Computed values

| Formula | Space group | Theory | Remark | Slope of ln(magnetic moment) vs. ln(volume) | B [GPa] |
|---|---|---|---|---|---|
| ordered Hf0.5Zr0.5Co2 | F-43m | DFT (r2SCAN) | - | 1.64 | 175 |
| Zr6CoAl2 | P-62m | DFT (r2SCAN) | - | 4.93 | 109 |
| Er3Al2 | P42/mnm | DFT (r2SCAN) | 4f moments left out | 0.09 | 65.8 |
| GdMgNi4 | F-43m | DFT (r2SCAN) | - | 0.38 | 131 |
| Pd2NiGa | Fmmm | DFT (r2SCAN) | - | 2.92 | 176 |
| EuNi2Ga3 | Cmcm | DFT (r2SCAN) | - | 0.06 | 97.9 |
| Y4Co4Ga | C2/m | DFT (r2SCAN) | - | 1.61 | 78.1 |
| MgVRh4Ga2 | P4/mmm | DFT (r2SCAN) | - | 1.44 | 194 |
| MnRh3Zn4 | P4/mmm | DFT (r2SCAN) | - | 0.52 | 157 |
| YbIrSi | Pnma | DFT (r2SCAN) | - | 0.12 | 142 |
| Y2FeNi2 | Immm | DFT (r2SCAN) | - | 0.78 | 89.0 |
| LaZnIn | P63/mmc | DFT (r2SCAN) | - | -2.92 | 55.9 |